Computed values

reaction of HBr with In(OH)2(H2O)–AsH2 (model compound for InAs) that cleaves the In–As linkage in aqueous solution, microsolvated by 3 additional H2O, c(preassociated etchant) = 1 mol/L, entering ligand first adds to the metal center by r2SCAN-D4/SMD//B3LYP-D4 (remark: this method missed its lab check; includes the metal's uptake of water; the metal may hold too few waters) => Gibbs energy of the 2nd intermediate with respect to the infinitely separated reactants at 25 °C (bond retained, new group other than water coordinated to the metal) -26.0 kJ mol⁻¹, ΔGPC relative to isolated reactants (T = 25 °C) -22.9 kJ mol⁻¹
aqueous hydrolysis of the Si-O bond of SiF2-O in the ring SiF2O(SiH2O)2 (a cluster model of strained SiO2), assisted by H3PO4, 1 M etchant, 3 more waters treated explicitly, associative channel by LC-ωPBE-D3(BJ)/SMD//B3LYP-D4 (remark: this method missed its lab check) => ΔG(IM2) relative to isolated reactants (adduct, T = 25 °C) 27.0 kJ mol⁻¹, ΔG(isolated reactants → TS3) at 25 °C with Si-O bond breaking and H transfer in TS3 27.4 kJ mol⁻¹
reaction of H2SO4 with Si(OSiH3)2F–OSiH3 (model compound for SiO2) that cleaves the Si–O linkage in aqueous solution, extra explicit H2O: 3, etchant: 1 mol/L, preassociated, mechanism: associative by ωB97M-V/C-PCM//B3LYP-D4 (remark: this method missed its lab check) => ΔG(IM2) relative to isolated reactants (adduct, T = 25 °C) 64.1 kJ mol⁻¹, Gibbs free energy of TS3 (Si-O bond cleavage) relative to the separated reactants at 25 °C 69.2 kJ mol⁻¹